DFT results

DFT (r2SCAN) predicts that Al3CuAs2Se2 [No. 115] has a ΔEf of -0.68 eV atom⁻¹.
r²SCAN+rVV10 gives BiSb3Se6 [No. 11] a ΔEf of -0.30 eV atom⁻¹.
DFT (r2SCAN) predicts that FeZrP [No. 62] has a ΔEf of -1.02 eV atom⁻¹.
DFT (r2SCAN) gives AlZnAsS [No. 31] a ΔEf of -0.81 eV atom⁻¹.